DFT results

crystal & space group & theory & result \\
\hline
MnAu₃(IO₃)₆ & P1̄ & DFT (r2SCAN) & bulk modulus 27 GPa \\
CaPbO3 & P-1 & hybrid DFT (HSE06) & calculated least direct gap 1.60 eV; calculated band gap with spin-orbit coupling 1.61 eV \\